Relaxed structures from a DFT study of an O vacancy near the interface of orthorhombic Hf0.5Zr0.5O2(100) on amorphous Al2O3

They can include metastable forms and reference structures, such as a clean host or a free molecule. Learned potentials proposed many of the starting structures, and made any amorphous part.

A reaction's end (Al54HHf25O180Zr25, charge +1), relaxed in r2SCAN:
285
Lattice="11.3069 0 0 0.0483 11.343 0 0 0 24.4208" pbc="T T T"
O 7.116 3.952 0.019
O 6.207 1.588 0.078
O 3.621 8.186 0.11
O 7.501 8.724 0.139
O 4.489 10.784 0.095
O 1.386 3.41 0.159
O 4.703 4.487 0.232
O 8.621 6.132 0.166
O 10.077 10.094 0.375
O 9.018 2.187 0.515
O 11.133 6.459 0.519
O 1.817 10.987 0.526
Zr 6.439 11.079 0.92
Zr 1.916 1.65 1.126
Zr 8.867 4.255 1.135
Zr 4.14 6.391 1.05
Zr 11.098 8.335 1.213
Hf 5.546 3.03 1.447
Hf 1.076 5.07 1.405
Hf 9.886 0.624 1.539
Hf 7.545 7.224 1.511
Hf 3.259 9.737 1.454
O 3.791 1.822 1.805
O 8.178 10.957 1.974
O 10.649 4.055 2.08
O 1.552 8.592 2.053
O 5.91 6.218 2.278
O 9.45 7.922 2.422
O 0.42 1.143 2.494
O 2.794 5.64 2.525
O 5.1 10.206 2.469
O 7.308 3.415 2.552
O 6.071 1.214 2.697
O 3.872 7.997 2.735
O 1.635 3.396 2.779
O 8.363 5.674 2.804
O 10.594 10.269 2.848
O 0.379 6.395 3.11
O 7.111 8.551 3.122
O 2.653 10.936 3.124
O 9.401 1.761 3.225
O 4.879 3.945 3.209
Zr 4.358 0.639 3.715
Zr 8.819 9.674 3.696
Zr 11.148 2.897 3.777
Zr 2.108 7.443 3.764
Zr 6.591 5.123 3.861
Hf 7.562 1.836 4.064
Hf 3.075 4.077 4.101
Hf 9.89 6.367 4.064
Hf 5.339 8.657 4.085
Hf 0.812 10.908 4.091
O 3.185 2.028 4.63
O 0.942 8.866 4.638
O 7.723 11.116 4.631
O 9.997 4.343 4.668
O 5.495 6.623 4.802
O 0.154 1.283 5.135
O 2.435 5.834 5.136
O 9.216 8.097 5.101
O 4.698 10.384 5.124
O 6.941 3.522 5.184
O 5.801 1.3 5.369
O 1.313 3.561 5.411
O 8.07 5.829 5.407
O 3.536 8.134 5.354
O 10.368 10.373 5.425
O 8.843 2.019 5.837
O 4.377 4.317 5.836
O 11.133 6.569 5.811
O 6.625 8.848 5.819
O 2.096 11.081 5.837
Zr 1.951 1.789 6.412
Zr 8.742 4.072 6.412
Zr 4.143 6.378 6.364
Zr 11.038 8.641 6.399
Zr 6.517 10.904 6.393
Hf 9.986 0.607 6.725
Hf 5.496 2.868 6.74
Hf 0.941 5.139 6.738
Hf 7.84 7.458 6.681
Hf 3.277 9.705 6.739
H 6.088 6.267 7.245
O 3.789 1.725 7.307
O 10.563 4.007 7.324
O 1.569 8.567 7.288
O 8.326 10.799 7.313
O 0.458 1.103 7.745
O 2.719 5.643 7.714
O 7.257 3.415 7.774
O 9.552 7.944 7.756
O 5.063 10.193 7.812
O 6.154 1.153 8.04
O 8.367 5.716 7.99
O 3.95 7.915 7.956
O 10.664 10.191 8.032
O 1.602 3.381 8.062
O 7.17 8.458 8.425
O 9.403 1.755 8.485
O 4.902 4.019 8.466
O 0.38 6.29 8.464
O 2.697 10.795 8.498
Zr 2.139 7.378 9.011
Zr 4.4 0.577 9.064
Zr 11.11 2.85 9.074
Zr 6.643 5.108 9.077
Zr 8.853 9.7 9.094
Hf 0.834 10.812 9.305
Hf 7.619 1.833 9.431
Hf 3.1 3.998 9.364
Hf 9.884 6.374 9.359
Hf 5.407 8.584 9.398
O 5.397 6.528 9.76
O 3.198 1.967 9.941
O 0.947 8.8 9.911
O 10.045 4.352 9.989
O 7.715 11.165 9.964
O 2.455 5.721 10.243
O 0.191 1.178 10.322
O 7.014 3.572 10.377
O 9.314 8.092 10.409
O 4.752 10.326 10.515
O 8.071 5.87 10.572
O 3.549 8.054 10.64
O 10.305 10.423 10.63
O 5.742 1.345 10.727
O 1.304 3.474 10.733
O 6.817 8.893 10.978
O 8.89 2.007 11.173
O 4.383 4.227 11.209
O 11.123 6.588 11.182
O 2.118 10.909 11.187
Zr 1.882 1.545 11.551
Zr 4.108 6.267 11.636
Zr 8.638 4.157 11.694
Zr 11.075 8.746 11.654
Zr 6.522 10.86 11.719
Hf 0.811 5.046 11.913
Hf 7.896 7.419 11.97
Hf 3.402 9.53 12.114
Hf 10.015 0.606 12.188
Hf 5.336 2.734 12.241
O 5.916 6.847 12.314
O 10.461 4.109 12.669
O 2.373 5.919 12.737
O 8.451 10.678 12.711
O 3.427 1.97 12.774
O 1.521 8.526 12.782
O 0.393 1.631 12.954
O 7.101 3.391 12.989
O 8.33 5.715 13.122
O 9.686 8.086 13.131
O 11.133 10.354 13.108
O 6.114 0.919 13.228
O 5.215 9.788 13.168
O 3.826 7.703 13.422
O 7.39 8.267 13.827
O 9.422 1.972 13.918
O 1.371 3.875 13.912
Al 5.633 7.805 13.885
O 2.879 10.446 13.893
Al 10.972 2.969 13.97
O 4.42 3.809 14.124
Al 2.12 7.161 14.054
Al 8.678 9.513 14.093
Al 2.897 2.907 14.196
Al 1.208 9.923 14.202
Al 7.918 2.734 14.39
O 0.321 6.368 14.456
Al 10.194 7.362 14.746
Al 7.69 5.75 14.771
O 5.935 6.091 14.777
Al 6.403 0.345 14.863
Al 4.212 9.958 15.018
Al 4.483 5.181 15.197
O 1.591 8.43 15.286
O 7.782 10.563 15.27
O 8.096 4.149 15.441
Al 0.971 4.965 15.411
O 2.765 5.824 15.351
O 10.045 9.064 15.397
O 6.98 1.833 15.52
O 5.268 8.531 15.483
O 2.344 2.115 15.562
O 10.809 3.869 15.6
O 0.775 10.988 15.634
O 8.931 6.617 15.742
O 5.058 11.334 15.809
Al 1.653 0.912 16.518
O 3.23 9.95 16.529
Al 11.014 9.98 16.592
Al 9.378 3.989 16.681
O 4.451 4.889 16.947
Al 6.115 8.152 16.996
Al 2.21 8.647 16.953
Al 8.205 10.312 16.971
Al 7.319 1.999 17.216
O 1.17 5.243 17.225
O 9.071 2.33 17.294
O 7.854 8.635 17.328
O 6.651 6.46 17.411
O 9.809 10.909 17.448
Al 2.929 5.669 17.477
Al 4.334 11.011 17.499
Al 8.558 6.894 17.676
O 7.286 0.301 17.758
O 0.46 1.397 17.753
O 3.101 7.391 17.765
O 0.719 9.184 17.811
O 2.788 0.651 17.863
Al 5.938 4.869 17.914
O 5.343 9.429 17.915
O 6.436 3.22 17.96
O 8.981 5.088 18
Al 10.105 1.201 18.225
O 10.33 7.165 18.258
Al 0.218 5.867 18.6
O 5.05 0.277 19.026
Al 1.636 1.105 19.178
O 3.108 5.36 19.297
Al 0.041 8.352 19.306
Al 6.894 0.108 19.475
O 1.217 7.017 19.488
Al 4.995 9.251 19.604
O 1.663 2.861 19.742
O 5.843 4.97 19.676
O 7.972 6.827 19.722
O 10.184 2.126 19.781
O 10.845 4.753 19.783
Al 3.059 7.26 19.757
O 3.213 9.224 19.832
O 4.986 7.508 19.867
O 8.766 0.183 20.018
Al 9.032 5.149 19.962
O 0.519 11.201 19.975
O 9.823 8.915 20.14
Al 3.045 3.893 20.236
O 4.437 2.84 20.299
O 8.108 3.711 20.318
Al 6.295 6.484 20.349
Al 4.43 1.089 20.448
O 6.798 1.633 20.371
Al 0.072 3.216 20.414
Al 6.258 3.387 20.426
O 6.431 10.009 20.357
O 2.747 0.567 20.524
Al 8.588 1.986 20.64
Al 2.049 10.257 20.746
Al 10.242 10.606 20.659
O 0.82 8.955 20.973
Al 8.897 7.711 21.14
O 9.306 6.007 21.573
O 3.035 7.184 21.802
O 2.513 4.301 21.934
O 5.003 0.306 21.965
O 0.204 2.766 22.122
O 6.401 6.276 22.089
O 7.743 8.714 22.061
Al 6.323 10.303 22.102
O 6.187 3.537 22.253
O 8.718 2.074 22.414
O 0.463 6.358 22.442
Al 0.274 8.118 22.406
O 2.78 10.11 22.419
O 10.288 10.582 22.411
Al 2.126 5.909 22.637
O 5.294 8.907 22.569
Al 3.588 8.563 22.799
Al 1.785 2.985 22.908
O 9.871 7.999 22.917
Al 3.644 0.148 23.106
Al 6.583 7.793 23.129
Al 7.232 2.501 23.335
Al 10.055 6.013 23.29
O 2.735 1.611 23.393
Al 10.177 2.475 23.423
Al 6.046 4.987 23.394
Al 8.852 9.597 23.403
O 7.439 10.886 23.376
O 10.036 4.236 23.774
O 0.82 8.947 23.826
Al 0.253 10.688 23.809
O 11.159 1.103 24.225
O 2.42 5.84 24.37
O 5.936 6.685 24.358

A reaction's end (Al54HHf25O180Zr25, charge +1), relaxed in r2SCAN:
285
Lattice="11.3069 0 0 0.0483 11.343 0 0 0 24.4208" pbc="T T T"
O 7.124 3.958 0.024
O 6.216 1.592 0.081
O 3.63 8.189 0.111
O 7.503 8.732 0.133
O 4.499 10.783 0.095
O 1.399 3.415 0.158
O 4.709 4.49 0.23
O 8.626 6.138 0.153
O 10.087 10.094 0.373
O 9.018 2.186 0.501
O 11.138 6.461 0.511
O 1.828 10.988 0.522
Zr 6.448 11.084 0.92
Zr 1.927 1.654 1.124
Zr 8.881 4.262 1.127
Zr 4.151 6.393 1.05
Zr 11.114 8.334 1.217
Hf 5.557 3.037 1.45
Hf 1.085 5.075 1.402
Hf 9.894 0.626 1.533
Hf 7.555 7.23 1.503
Hf 3.268 9.738 1.459
O 3.803 1.827 1.804
O 8.187 10.961 1.968
O 10.664 4.047 2.066
O 1.566 8.597 2.057
O 5.926 6.213 2.268
O 9.456 7.93 2.409
O 0.431 1.14 2.487
O 2.808 5.64 2.517
O 5.11 10.212 2.472
O 7.326 3.417 2.551
O 6.083 1.22 2.696
O 3.885 7.998 2.744
O 1.646 3.396 2.772
O 8.386 5.678 2.783
O 10.606 10.268 2.846
O 0.39 6.41 3.094
O 7.12 8.553 3.12
O 2.665 10.94 3.124
O 9.413 1.761 3.216
O 4.896 3.95 3.213
Zr 4.369 0.649 3.713
Zr 8.831 9.672 3.697
Zr 11.164 2.892 3.767
Zr 2.125 7.435 3.777
Zr 6.624 5.129 3.853
Hf 7.575 1.843 4.059
Hf 3.084 4.082 4.094
Hf 9.899 6.383 4.059
Hf 5.35 8.673 4.087
Hf 0.824 10.903 4.086
O 3.186 2.024 4.623
O 0.964 8.868 4.647
O 7.73 11.124 4.629
O 10.022 4.345 4.65
O 5.543 6.636 4.791
O 0.173 1.279 5.128
O 2.433 5.822 5.117
O 9.242 8.106 5.083
O 4.707 10.402 5.131
O 6.967 3.532 5.182
O 5.814 1.322 5.369
O 1.323 3.557 5.407
O 8.118 5.842 5.369
O 3.575 8.132 5.376
O 10.378 10.376 5.423
O 8.869 2.024 5.824
O 4.362 4.299 5.832
O 11.15 6.566 5.811
O 6.633 8.872 5.823
O 2.109 11.079 5.841
Zr 1.966 1.795 6.403
Zr 8.782 4.089 6.374
Zr 4.242 6.364 6.372
Zr 11.028 8.633 6.392
Zr 6.534 10.926 6.382
Hf 10.006 0.616 6.717
Hf 5.517 2.902 6.739
Hf 0.988 5.145 6.724
Hf 7.778 7.436 6.695
Hf 3.274 9.702 6.731
O 3.802 1.735 7.304
O 10.595 3.992 7.309
O 1.579 8.563 7.289
O 8.341 10.823 7.315
O 0.477 1.107 7.742
O 2.764 5.65 7.717
O 7.315 3.386 7.774
O 9.545 7.946 7.764
O 5.075 10.2 7.824
O 6.164 1.158 8.035
O 8.454 5.689 7.955
O 3.971 7.904 8.011
O 10.686 10.19 8.022
O 1.624 3.386 8.06
O 7.181 8.485 8.448
O 9.427 1.742 8.495
O 4.924 3.967 8.519
O 0.398 6.284 8.464
O 2.71 10.796 8.503
Zr 6.756 5.05 8.971
H 4.773 6.39 8.961
Zr 2.123 7.392 9.012
Zr 4.402 0.617 9.051
Zr 11.12 2.861 9.06
Zr 8.881 9.704 9.071
Hf 0.845 10.824 9.303
Hf 7.636 1.804 9.431
Hf 3.108 3.986 9.374
Hf 9.902 6.393 9.357
Hf 5.407 8.711 9.378
O 5.353 6.491 9.74
O 0.945 8.805 9.921
O 3.189 1.965 9.957
O 10.058 4.364 10.005
O 7.703 11.14 9.969
O 2.501 5.736 10.237
O 0.205 1.188 10.315
O 7.04 3.542 10.361
O 9.303 8.102 10.42
O 8.039 5.881 10.526
O 4.739 10.365 10.512
O 10.31 10.432 10.627
O 5.744 1.347 10.734
O 1.307 3.487 10.739
O 3.58 8.056 10.653
O 6.767 8.883 10.986
O 8.899 1.996 11.18
O 4.366 4.223 11.247
O 11.121 6.592 11.181
O 2.11 10.907 11.197
Zr 1.873 1.544 11.56
Zr 8.611 4.154 11.674
Zr 4.043 6.252 11.696
Zr 11.063 8.753 11.662
Zr 6.516 10.86 11.729
Hf 0.755 5.024 11.927
Hf 7.875 7.418 11.956
Hf 3.385 9.527 12.113
Hf 10.008 0.602 12.195
Hf 5.322 2.725 12.248
O 5.887 6.834 12.281
O 10.424 4.095 12.694
O 2.311 5.918 12.749
O 8.444 10.667 12.708
O 3.417 1.958 12.792
O 1.512 8.523 12.788
O 0.384 1.626 12.959
O 7.095 3.376 12.987
O 8.298 5.711 13.095
O 9.674 8.077 13.133
O 11.124 10.347 13.115
O 6.1 0.904 13.237
O 5.194 9.77 13.161
O 3.805 7.673 13.44
O 7.371 8.263 13.806
O 9.418 1.942 13.935
O 1.349 3.868 13.913
Al 5.618 7.797 13.873
O 2.87 10.437 13.9
Al 10.958 2.952 13.987
O 4.4 3.81 14.134
Al 2.089 7.155 14.073
Al 8.663 9.502 14.09
Al 2.88 2.904 14.205
Al 1.199 9.922 14.209
Al 7.918 2.723 14.388
O 0.3 6.36 14.476
Al 7.68 5.737 14.758
O 5.925 6.084 14.764
Al 10.179 7.361 14.753
Al 6.392 0.342 14.873
Al 4.202 9.952 15.024
Al 4.471 5.182 15.203
O 1.571 8.429 15.296
O 7.765 10.55 15.265
O 8.103 4.141 15.432
Al 0.957 4.952 15.422
O 2.749 5.817 15.355
O 10.031 9.062 15.397
O 6.974 1.831 15.519
O 5.261 8.525 15.478
O 2.311 2.128 15.575
O 10.803 3.85 15.615
O 0.764 10.99 15.635
O 8.908 6.618 15.731
O 5.043 11.333 15.81
Al 1.626 0.918 16.528
O 3.221 9.945 16.533
Al 11.001 9.979 16.591
Al 9.37 3.97 16.693
O 4.439 4.89 16.951
Al 6.102 8.148 16.996
Al 2.198 8.648 16.961
Al 8.193 10.303 16.966
Al 7.309 1.995 17.216
O 1.161 5.239 17.231
O 9.057 2.318 17.319
O 7.841 8.628 17.325
O 6.638 6.456 17.411
O 9.792 10.899 17.44
Al 2.919 5.669 17.483
Al 4.319 11.012 17.502
O 7.265 0.293 17.744
Al 8.547 6.891 17.673
O 0.433 1.382 17.769
O 3.096 7.392 17.764
O 0.709 9.191 17.814
O 2.774 0.654 17.863
O 6.425 3.221 17.948
Al 5.927 4.867 17.918
O 5.335 9.431 17.913
O 8.979 5.088 17.997
O 10.322 7.17 18.25
Al 10.077 1.174 18.269
Al 0.21 5.874 18.598
O 5.041 0.28 19.027
Al 1.624 1.111 19.181
O 3.106 5.367 19.301
Al 11.34 8.357 19.303
Al 6.887 0.116 19.462
O 1.213 7.025 19.481
Al 4.998 9.255 19.605
O 1.667 2.871 19.737
O 5.836 4.967 19.679
O 7.97 6.827 19.718
O 10.193 2.152 19.795
O 10.844 4.767 19.788
Al 3.057 7.266 19.758
O 3.214 9.229 19.831
O 4.987 7.512 19.865
O 8.799 0.208 19.957
Al 9.031 5.156 19.961
O 0.515 11.204 19.978
O 9.816 8.922 20.136
Al 3.051 3.898 20.236
O 4.441 2.84 20.306
O 8.102 3.722 20.315
Al 6.294 6.484 20.347
O 6.812 1.634 20.365
Al 0.083 3.235 20.419
Al 6.259 3.388 20.438
O 6.441 10.018 20.351
O 2.738 0.572 20.524
Al 4.419 1.089 20.451
Al 8.596 2.005 20.635
Al 2.048 10.26 20.746
Al 10.245 10.608 20.658
O 0.815 8.96 20.97
Al 8.897 7.715 21.14
O 9.305 6.012 21.571
O 3.033 7.191 21.799
O 2.523 4.307 21.933
O 5.002 0.305 21.961
O 0.22 2.775 22.124
O 6.401 6.276 22.085
O 7.742 8.718 22.057
Al 6.326 10.306 22.099
O 6.2 3.532 22.262
O 8.73 2.076 22.406
O 0.466 6.359 22.435
Al 0.278 8.118 22.403
O 2.781 10.113 22.418
O 10.282 10.591 22.408
Al 2.13 5.913 22.636
O 5.294 8.91 22.559
Al 3.589 8.567 22.8
Al 1.8 2.99 22.909
O 9.874 8.005 22.905
Al 3.648 0.148 23.11
Al 6.584 7.796 23.124
Al 7.255 2.5 23.349
Al 10.059 6.016 23.285
O 2.746 1.615 23.392
Al 10.188 2.476 23.416
Al 6.053 4.987 23.395
Al 8.856 9.601 23.402
O 7.444 10.893 23.369
O 10.041 4.238 23.765
O 0.826 8.948 23.822
Al 0.259 10.69 23.807
O 11.167 1.105 24.22
O 2.427 5.848 24.366
O 5.942 6.689 24.354

A reaction's end (Al54HHf25O180Zr25, charge +1), relaxed in HSE06:
285
Lattice="11.3069 0 0 0.0483 11.343 0 0 0 24.4208" pbc="T T T"
O 7.115 3.959 0.045
O 6.213 1.594 0.096
O 3.62 8.177 0.118
O 7.526 8.693 0.125
O 4.484 10.788 0.098
O 1.382 3.395 0.169
O 4.71 4.501 0.247
O 8.63 6.113 0.184
O 10.073 10.082 0.389
O 9.001 2.195 0.507
O 11.14 6.465 0.524
O 1.809 10.992 0.524
Zr 6.423 11.099 0.928
Zr 1.915 1.64 1.125
Zr 8.87 4.251 1.143
Zr 4.144 6.389 1.056
Zr 11.098 8.324 1.214
Hf 1.077 5.067 1.41
Hf 9.878 0.626 1.545
Hf 5.543 3.036 1.461
Hf 7.553 7.221 1.514
Hf 3.252 9.738 1.455
O 3.778 1.834 1.815
O 8.161 10.97 1.973
O 10.643 4.071 2.092
O 1.536 8.613 2.066
O 5.906 6.245 2.293
O 9.457 7.929 2.429
O 0.418 1.156 2.49
O 2.792 5.654 2.523
O 5.092 10.219 2.466
O 7.301 3.426 2.563
O 6.055 1.226 2.71
O 3.857 8.011 2.74
O 1.625 3.411 2.791
O 8.356 5.678 2.811
O 10.566 10.301 2.868
O 0.384 6.415 3.107
O 7.113 8.569 3.112
O 2.653 10.956 3.117
O 9.401 1.785 3.216
O 4.882 3.973 3.21
Zr 4.35 0.639 3.718
Zr 8.804 9.677 3.694
Zr 11.145 2.902 3.774
Zr 2.102 7.45 3.762
Zr 6.588 5.132 3.862
Hf 7.562 1.845 4.07
Hf 3.074 4.083 4.104
Hf 9.893 6.371 4.067
Hf 5.339 8.656 4.083
Hf 0.808 10.913 4.094
O 3.206 2.04 4.639
O 0.957 8.876 4.649
O 7.745 11.128 4.642
O 10.018 4.353 4.681
O 5.51 6.634 4.817
O 0.163 1.295 5.126
O 2.442 5.846 5.127
O 9.222 8.11 5.098
O 4.708 10.39 5.116
O 6.944 3.536 5.182
O 5.816 1.299 5.378
O 1.325 3.563 5.416
O 8.082 5.834 5.407
O 3.543 8.137 5.354
O 10.394 10.377 5.442
O 8.855 2.042 5.83
O 4.382 4.338 5.834
O 11.142 6.59 5.807
O 6.64 8.87 5.808
O 2.112 11.105 5.828
Zr 1.955 1.795 6.407
Zr 8.743 4.079 6.407
Zr 4.138 6.384 6.357
Zr 11.042 8.648 6.399
Zr 6.522 10.907 6.391
Hf 9.986 0.616 6.725
Hf 5.494 2.877 6.74
Hf 0.937 5.145 6.735
Hf 7.843 7.468 6.677
Hf 3.276 9.713 6.736
H 6.085 6.287 7.25
O 3.783 1.751 7.318
O 10.557 4.031 7.332
O 1.564 8.597 7.301
O 8.322 10.824 7.323
O 0.459 1.119 7.729
O 2.713 5.665 7.7
O 9.554 7.959 7.749
O 7.258 3.43 7.759
O 5.062 10.209 7.799
O 6.145 1.164 8.044
O 8.362 5.73 7.986
O 3.944 7.924 7.953
O 10.657 10.205 8.037
O 1.598 3.396 8.063
O 7.179 8.484 8.415
O 9.411 1.776 8.479
O 4.911 4.04 8.462
O 0.388 6.312 8.458
O 2.705 10.817 8.49
Zr 2.141 7.382 9.003
Zr 4.4 0.582 9.059
Zr 11.113 2.857 9.063
Zr 6.652 5.109 9.07
Zr 8.858 9.706 9.089
Hf 0.841 10.81 9.302
Hf 7.625 1.829 9.429
Hf 3.109 3.997 9.362
Hf 9.888 6.377 9.356
Hf 5.412 8.584 9.392
O 5.42 6.534 9.757
O 0.965 8.806 9.922
O 3.218 1.975 9.951
O 10.07 4.361 9.996
O 7.732 11.165 9.975
O 2.48 5.731 10.227
O 0.212 1.188 10.298
O 7.047 3.58 10.35
O 9.317 8.101 10.401
O 4.762 10.334 10.503
O 8.087 5.866 10.564
O 3.562 8.055 10.633
O 10.32 10.423 10.63
O 5.756 1.345 10.729
O 1.317 3.482 10.725
O 6.817 8.899 10.973
O 8.906 2.015 11.164
O 4.397 4.237 11.214
O 11.131 6.601 11.171
O 2.131 10.928 11.184
Zr 1.878 1.555 11.537
Zr 4.107 6.273 11.625
Zr 11.075 8.747 11.649
Zr 8.64 4.151 11.681
Zr 6.519 10.855 11.711
Hf 0.805 5.05 11.903
Hf 7.887 7.415 11.961
Hf 3.4 9.529 12.11
Hf 10.013 0.604 12.188
Hf 5.321 2.723 12.249
O 5.909 6.85 12.308
O 10.457 4.12 12.662
O 2.372 5.923 12.72
O 8.446 10.681 12.715
O 3.409 1.981 12.771
O 1.518 8.529 12.777
O 0.39 1.642 12.93
O 7.105 3.371 12.967
O 8.317 5.706 13.104
O 9.683 8.085 13.119
O 11.137 10.35 13.101
O 6.099 0.902 13.222
O 5.215 9.78 13.153
O 3.823 7.7 13.41
O 7.391 8.256 13.819
O 9.43 1.974 13.905
O 1.365 3.88 13.908
Al 5.63 7.802 13.876
O 2.882 10.43 13.894
Al 10.972 2.979 13.957
Al 2.119 7.157 14.044
O 4.411 3.797 14.137
Al 8.673 9.506 14.087
Al 2.883 2.906 14.199
Al 1.209 9.912 14.198
Al 7.922 2.727 14.374
O 0.317 6.373 14.45
Al 10.185 7.359 14.733
Al 7.684 5.747 14.754
O 5.928 6.084 14.771
Al 6.401 0.329 14.854
Al 4.21 9.943 15.021
Al 4.475 5.178 15.199
O 2.758 5.818 15.342
O 1.595 8.422 15.281
O 7.777 10.547 15.27
O 8.095 4.144 15.418
Al 0.966 4.971 15.405
O 10.042 9.058 15.388
O 6.999 1.811 15.503
O 5.272 8.524 15.479
O 2.325 2.103 15.554
O 10.806 3.875 15.588
O 0.779 10.972 15.636
O 8.928 6.608 15.729
O 5.06 11.317 15.808
Al 1.656 0.898 16.516
O 3.235 9.933 16.533
Al 11.013 9.967 16.587
Al 9.371 3.992 16.662
O 4.444 4.901 16.951
Al 6.121 8.149 16.992
Al 2.205 8.635 16.951
Al 8.207 10.306 16.968
Al 7.327 1.994 17.201
O 1.165 5.241 17.221
O 9.079 2.33 17.276
O 7.857 8.629 17.325
O 6.651 6.46 17.414
O 9.812 10.904 17.441
Al 2.92 5.662 17.489
Al 4.337 10.998 17.499
Al 8.556 6.883 17.673
O 7.302 0.3 17.764
O 0.468 1.379 17.756
O 3.087 7.382 17.773
O 0.71 9.164 17.806
O 2.788 0.636 17.859
O 6.444 3.229 17.905
Al 5.938 4.866 17.912
O 5.345 9.417 17.922
O 8.983 5.083 17.99
Al 10.109 1.202 18.204
O 10.323 7.152 18.267
Al 0.21 5.854 18.6
O 5.055 0.287 19.012
Al 1.637 1.082 19.18
O 3.098 5.343 19.304
Al 0.039 8.338 19.31
Al 6.887 0.103 19.478
O 1.209 7.001 19.491
Al 4.992 9.223 19.608
O 5.851 4.949 19.677
O 7.97 6.809 19.73
O 10.174 2.101 19.773
O 1.66 2.838 19.754
O 10.84 4.729 19.774
Al 3.05 7.247 19.763
O 3.215 9.202 19.841
O 4.983 7.484 19.873
Al 9.031 5.138 19.96
O 0.522 11.183 19.987
O 8.748 0.164 20.05
O 9.828 8.901 20.149
Al 3.037 3.879 20.248
O 4.435 2.834 20.327
O 8.109 3.699 20.322
Al 4.434 1.079 20.446
O 6.79 1.633 20.368
Al 0.063 3.192 20.409
Al 6.296 6.465 20.356
O 6.405 10.011 20.364
O 2.754 0.543 20.517
Al 6.26 3.383 20.463
Al 8.581 1.97 20.644
Al 10.237 10.593 20.667
Al 2.05 10.239 20.75
O 0.821 8.94 20.977
Al 8.897 7.698 21.145
O 9.314 5.997 21.572
O 3.032 7.172 21.812
O 2.496 4.293 21.941
O 4.995 0.3 21.97
O 0.193 2.758 22.123
O 6.402 6.267 22.097
O 7.741 8.71 22.053
Al 6.311 10.296 22.112
O 6.206 3.535 22.282
O 8.718 2.07 22.417
Al 0.265 8.117 22.413
O 2.78 10.095 22.424
O 10.283 10.561 22.42
O 0.463 6.359 22.455
Al 2.122 5.903 22.648
O 5.294 8.894 22.578
Al 3.59 8.551 22.805
Al 1.771 2.977 22.914
O 9.863 7.985 22.918
Al 3.633 0.141 23.105
Al 6.59 7.785 23.13
Al 10.056 6.007 23.295
O 2.719 1.602 23.397
Al 7.258 2.507 23.37
Al 10.172 2.474 23.426
Al 6.054 4.989 23.413
Al 8.843 9.581 23.409
O 7.416 10.866 23.399
O 10.037 4.233 23.788
O 0.807 8.944 23.837
Al 0.235 10.68 23.819
O 11.138 1.095 24.231
O 2.428 5.829 24.377
O 5.941 6.683 24.367
